First-principles data

Formula  System  Theory  Remark  Result
amorphous In-Zn oxide (In:Zn = 1:5)  Zn atom (neighbours O at 1.92, 1.95 and 2.00 Å; H at 1.63 Å; nearest metal Zn at 2.64 Å; 1.63 Å from the defect) at interstitial H (charge -1; as H on metal; nearest metals Zn at 1.6 Å, Zn at 1.7 Å, Zn at 2.9 Å, Zn at 3.2 Å and Zn at 3.2 Å)  LAK on r2SCAN geometries  such values missed their lab check; a learned potential made the glass; usually not the lowest form at this charge; includes a lasting rearrangement of the glass  QCC C_Q for Zn-67 13.0 MHz; EFG asymmetry parameter η 0.78
amorphous InZnO_x (In/Zn = 1/1)  Zn atom (bonded to 4 O; 2.70 Å from the defect) at an O vacancy with one H 2.2 Å away (charge -1; as H on metal; the missing O was bonded to 2 In and 1 Zn; the metals nearest to the vacant site are Zn at 1.7 Å, In at 1.7 Å, In at 1.9 Å, Zn at 3.1 Å and Zn at 3.5 Å)  HSE06 on r2SCAN geometries  such values missed their lab check; a learned potential made the glass; it may ionize in a larger cell; metals trap two of the electrons, and in HSE06 such forms are almost never as stable as charge +1  QCC C_Q for Zn-67 -17.5 MHz
amorphous phase of In-Ga-Zn-O with 1:3:6 cation stoichiometry  Zn atom (bonded to 3 O and 1 H; to 4 O without the defect; 1.75 Å from the defect) at an O vacancy holding one H (charge +1; as H on metal; the missing O was bonded to 1 Ga and 3 Zn; nearest metals Zn at 1.6 Å, Ga at 2.3 Å, Zn at 2.5 Å, Ga at 3.0 Å and Zn at 3.2 Å)  DFT (r2SCAN)  such values missed their lab check; a learned potential made the glass  QCC C_Q for Zn-67 -14.9 MHz; EFG asymmetry parameter η 0.88
amorphous GaZnO_x (Ga/Zn = 1/5)  Zn atom (bonded to 3 O at 1.89 to 1.93 Å), quenched sample no. 5, free of defects  LAK on r2SCAN geometries  such values missed their lab check; a learned potential made the glass  QCC C_Q for Zn-67 52.9 MHz
amorphous GaZnO_x (Ga/Zn = 1/1)  Zn atom (bonded to 4 O; 3.12 Å from the defect) at an O vacancy holding one H (charge -1; as H on metal; the missing O was bonded to 2 Ga and 2 Zn; nearest metals Ga at 1.1 Å, Ga at 1.7 Å, Zn at 2.3 Å, Zn at 2.4 Å and Zn at 3.5 Å)  HSE06 on r2SCAN geometries  such values missed their lab check; a learned potential made the glass; metals trap two of the electrons  QCC C_Q for Zn-67 13.6 MHz
amorphous In-Zn oxide (In:Zn = 1:3)  Zn atom (bonded to 4 O; 2.93 Å from the defect) at an O vacancy holding one H (charge -1; as H on metal; the missing O was bonded to 3 In and 1 Zn; nearest metals In at 1.6 Å, In at 2.0 Å, Zn at 2.3 Å, In at 2.7 Å and In at 3.6 Å)  DFT (r2SCAN)  such values missed their lab check; a learned potential made the glass; it may ionize in a larger cell; metals trap two of the electrons, and in HSE06 such forms are almost never as stable as charge +1  QCC C_Q for Zn-67 -22.7 MHz; EFG asymmetry parameter η 0.85
amorphous phase of In-Ga-Zn-O with 1:1:4 cation stoichiometry  Zn atom (bonded to 4 O at 1.92 to 2.05 Å), quenched sample no. 6, free of defects  LAK on r2SCAN geometries  such values missed their lab check; a learned potential made the glass  QCC C_Q for Zn-67 20.6 MHz
amorphous phase of In-Ga-Zn-O with 5:1:6 cation stoichiometry  Zn atom (bonded to 4 O at 1.88 to 2.09 Å), quenched sample no. 6, free of defects  r2SCAN with semicore states  such values missed their lab check; a learned potential made the glass  QCC C_Q for Zn-67 -26.9 MHz